Simulation summary

crystal; symmetry; case; functional; remark; result
NiAs-type barium oxide; P6₃/mmc, hexagonal; under biaxial strain of -2% in the (10-10) plane; r2SCAN meta-GGA; -; "strain energy 7.497 meV atom⁻¹; mean in-plane stress σ∥ (positive = tensile) -2.777 GPa"
monoclinic PtSSe; C2/m, monoclinic; under biaxial strain of -1.2% in the (100) plane; PET-OMat-S+D3(BJ) (machine-learned potential); -; "strain energy 3.388 meV atom⁻¹; mean in-plane stress σ∥ (positive = tensile) -2.290 GPa"
Ga2Al3P4As; Imm2; +2.4% biaxial strain in the (010) plane, other dimensions held; r2SCAN meta-GGA; -; "strain energy 15.15 meV atom⁻¹; mean in-plane stress σ∥ (positive = tensile) 4.607 GPa"
monoclinic Cs₂PbBr₄; C2/m, monoclinic; +2% biaxial strain in (010), no Poisson relaxation; r²SCAN+rVV10; -; "strain energy 3.908 meV atom⁻¹; mean in-plane stress σ∥ (positive = tensile) 0.766 GPa"
Ba2La4SO7; R3m; +4.5% biaxial strain in the (0001) plane; GAM; -; "strain energy 33.04 meV atom⁻¹; mean in-plane stress σ∥ (positive = tensile) 5.379 GPa"
zinc-blende indium phosphide; F-43m, cubic; shear strain of +3.6% between the [110] and [001] directions; DFT (PBEsol); -; "strain energy 4.434 meV atom⁻¹; shear stress τ 1.554 GPa"
rhombohedral Cu₃TaS₃Te; R3m, rhombohedral; shear strain of +3.38% between the [0001] and [1-100] directions; TM; -; "strain energy 2.508 meV atom⁻¹; shear stress τ 1.196 GPa"
3R-silver gallium oxide; -; -3% [0001] uniaxial strain; DFT-LDA; -; "strain energy 14.51 meV atom⁻¹; tension-positive uniaxial stress -13.18 GPa"
LiCa2PSe; P4/mmm; -4.5% biaxial strain in the (001) plane, other dimensions held; r2SCAN meta-GGA; -; "strain energy 49.22 meV atom⁻¹; mean in-plane stress σ∥ (positive = tensile) -7.429 GPa"
monoclinic Rb₂AuCuSe₂; C2/m, monoclinic; +1% [001] uniaxial strain; r2SCAN meta-GGA; -; "strain energy 0.407 meV atom⁻¹; tension-positive uniaxial stress 0.372 GPa"
rhombohedral ordered Hg₀.₇₅Zn₀.₂₅Se; R3m, rhombohedral; under biaxial strain of +1% in the (11-20) plane; Stillinger-Weber (force field); -; "strain energy 1.411 meV atom⁻¹; mean in-plane stress σ∥ (positive = tensile) 0.853 GPa"
tetragonal MgMnCo₂; P4/mmm, tetragonal; under biaxial strain of -0.75% in the (001) plane; PET-OMat-S (machine-learned potential); -; "strain energy 1.131 meV atom⁻¹; mean in-plane stress σ∥ (positive = tensile) -1.868 GPa"
orthorhombic Mg₃Hf₂TiIr₃Al₃; Imm2, orthorhombic; under biaxial strain of +0.75% in the (001) plane; DFT (PBEsol); -; "strain energy 0.866 meV atom⁻¹; mean in-plane stress σ∥ (positive = tensile) 1.177 GPa"
monoclinic Cs₂MoO₂S₂; C2/c, monoclinic; under biaxial strain of -2.4% in the (001) plane; DFT (PBEsol); -; "strain energy 2.969 meV atom⁻¹; mean in-plane stress σ∥ (positive = tensile) -0.742 GPa"
3C-silver; -; +1% [110] uniaxial strain; PET-MAD-S 1.6 (machine-learned potential); -; "strain energy 0.431 meV atom⁻¹; tension-positive uniaxial stress 0.772 GPa"
hexagonal PtNi₅; P-6m2, hexagonal; under biaxial strain of +1.5% in the (0001) plane; MS-B86bl; doubtful; strain energy -10.02 meV atom⁻¹
trigonal Hg₄Zn₂S₃Se₃; P3m1, trigonal; under biaxial strain of -2.25% in the (0001) plane; PBEsol+U; -; "strain energy 7.292 meV atom⁻¹; mean in-plane stress σ∥ (positive = tensile) -2.046 GPa"
hexagonal YFI₂; P6₃/mmc, hexagonal; under biaxial strain of -3% in the (11-20) plane; r²SCAN+D3(BJ); -; "strain energy 9.667 meV atom⁻¹; mean in-plane stress σ∥ (positive = tensile) -1.978 GPa"
tetragonal In₂AlP₂As; I-4m2, tetragonal; under biaxial strain of -1.6% in the (001) plane; DFT (PBEsol); -; "strain energy 3.834 meV atom⁻¹; mean in-plane stress σ∥ (positive = tensile) -1.581 GPa"
monoclinic YSc₃O₈; Cm, monoclinic; under biaxial strain of +1.6% in the (010) plane; DFT (PBEsol); -; "strain energy 4.592 meV atom⁻¹; mean in-plane stress σ∥ (positive = tensile) 4.243 GPa"
BaAg2SiSe4; I-42m; +1.5% biaxial strain in the (001) plane; DFT-LDA; -; "strain energy 3.264 meV atom⁻¹; mean in-plane stress σ∥ (positive = tensile) 1.435 GPa"
tetragonal scheelite bismuth vanadate; -; under biaxial strain of -1.5% in the (110) plane; optB88-vdW; -; "strain energy 3.636 meV atom⁻¹; mean in-plane stress σ∥ (positive = tensile) -2.991 GPa"
rhombohedral LiThNSe; R-3m, rhombohedral; shear strain of +6.75% between the [11-20] and [1-100] directions; DFT (PBEsol); -; "strain energy 11.37 meV atom⁻¹; shear stress τ 2.893 GPa"
trigonal ordered HgSe₀.₅Te₀.₅; P3m1, trigonal; +1.5% [1-100] uniaxial strain; DFT (PBEsol); -; "strain energy 0.726 meV atom⁻¹; tension-positive uniaxial stress 0.539 GPa"